According to DFT-PBEsol, InWO4 (space group P-1, No. 2) has a modulus of rigidity (G) of 72 GPa and a Young's modulus of elasticity of 189 GPa.
At the r2SCAN+rVV10 level, Cu3Sn4 (space group C2/m, No. 12) shows a modulus of rigidity (G) of 30 GPa and a Young's modulus of elasticity of 81 GPa.
At the r2SCAN+rVV10 level, Cu2CdSiTeSe3 (space group Cm, No. 8) shows a modulus of rigidity (G) of 25 GPa and a Young's modulus of elasticity of 66 GPa.
At the r2SCAN+rVV10 level, MgHg2CdTe4 (space group I-42m) shows a modulus of rigidity (G) of 13 GPa and a Young's modulus of elasticity of 36 GPa.